Calculated properties

Within LDA on r2SCAN+rVV10 geometries, a shorted MIM capacitor with a wurtzite Ga₀.₆₇Sc₀.₃₃N(0001) dielectric and Ir(111) electrodes (thickness 8 cation planes, cation-ordered alloy (zigzag chains of the less abundant cation), fcc-Ir strained in plane to the ferroelectric, atomically sharp interfaces, monodomain) (remark: the same calculation in HSE06 missed its lab check) is found to have an electron barrier Φe at the interface with negative bound polarization charge of 1.54 eV, a Φn (P pointing toward the interface) of 2.00 eV, a hole Schottky barrier height with polarization pointing away from the interface of 1.56 eV and an EF − EV at the interface that the polarisation points towards of 1.11 eV.
Au on Hf's site in HfZrO4 (Pc) (net spin 0 μB at charge -3 and 1 μB at charge -4) was studied in DD-r2SCAN (remark: it has rearranged away from the named sites; one charge is never the lowest (negative U); the host also self-traps holes; from an extrapolated curve; such barriers missed their lab check, and real ones can be far lower), where its activation barrier for capture of a hole at charge -4, Marcus model equals 2.46 eV.
The etch step (*Ge)2(*GeI)GeI + HI(g) → (*Ge)(*GeI)GeI2 + *GeH (HI breaking the Ge-Ge back bond) on germanium (100) surface in the 2×1 reconstruction with one iodine atom at each end of every dimer (in-plane cell area of 1.28 nm²) was studied in HSE06-D3(BJ)//r2SCAN+rVV10 (remark: its k-points omit Γ, so the gap may be too wide), where its computed pre-reaction bandgap of the thin slab with surface states equals 1.51 eV, its E_HOMO − E_vac of the slab before reaction equals -5.81 eV, its slab conduction band minimum (CBM) including surface states, relative to vacuum, before reaction equals -4.30 eV, its computed HOMO–LUMO gap of the thin slab at the transition state, including surface states equals 0.92 eV and its computed band gap of the thin slab with adsorbed products, including surface states equals 1.40 eV.
the gas-phase dissociation PtF(acac)⁺ → Pt(acac)⁺ + F (acac: acetylacetonato) was studied in ωB97M-V//ωB97X-D3(BJ) (remark: not checked against measurements), where its ΔE of dissociation at 0 K equals 3.00 eV.
Within HISS, Pt on Si's site next to Te on Si's site in diamond cubic Si (Fd-3m) (net spin 1 μB at charge +1 and 0 μB at charge 0) (remark: the spin is unsure) is found to have a ΔQ (+1/0) of 2.88 amu^½ Å and a largest shift in atomic position between the relaxed +1 and 0 charge states of 0.14 Å.
Within HSE06 hybrid DFT, the Os_Ti defect in antiferrodistortive strontium titanium trioxide (M_tot = 1 μ_B at q = +3, M_tot = 2 μ_B at q = +2) (remark: depends on the cell's size; may include a distortion of the host itself; such energies were too low in their lab check) is found to have a vertical emission energy for radiative electron capture at charge state +3 of 1.44 eV, a vertical electron photoionization energy of the defect in charge state +2 of 3.12 eV, a classical (Franck-Condon) emission energy for radiative hole capture at charge +2 of 0.23 eV and a vertical excitation energy from the VBM to the defect level, initial charge state +3 of 1.91 eV.
A suspended (110)-oriented film, 0.85 nm in thickness, of OsAl (Pm3̄m) (4-layer slab at 300 K, current in the [001] direction) was studied in PBEsol on rescaled r2SCAN geometries (remark: not checked against measurements), where its ballistic conductance per unit width equals 11.8 G₀/nm, its ballistic conductance per unit cross-sectional area equals 1.08 ×10¹⁵ S/m², its ballistic conductance per unit area relative to bulk equals 0.855 and its σ/σ_bulk (same constant τ) equals 0.657.
the aqueous conversion of [In(C3H4N2)2(OH)(H2O)3]²⁺ (octahedral, singlet, ligand bound by 2 ring N, protonated at ring N ×2) to [In(C3H4N2)2(OH)(H2O)2]²⁺ (trigonal bipyramidal, singlet, ligand bound by 2 ring N, protonated at ring N ×2) (balanced by liquid water; ligand, in any protonation state: pyrazole) was studied in r2SCAN-D4/SMD//B3LYP-D4 with no outer waters (remark: not checked against measurements), where its ΔG°(25 °C) equals 26.4 kJ mol⁻¹.